Calculated properties

CdHgS4Zn2 (P3m1) by PBE (remark: without LO-TO splitting) => highest Γ-point phonon frequency 320 cm^-1
Nb3V (Pmma) by PET-OMat-S (machine-learned potential) (remark: without LO-TO splitting) => highest Γ-point phonon frequency 234 cm^-1
Al2NP (P3m1) by PBE (remark: without LO-TO splitting) => highest Γ-point phonon frequency 627 cm^-1
Mn2FeSn (Ama2) by MACE-MPA-0 (machine-learned potential) (remark: without LO-TO splitting) => highest Γ-point phonon frequency 214 cm^-1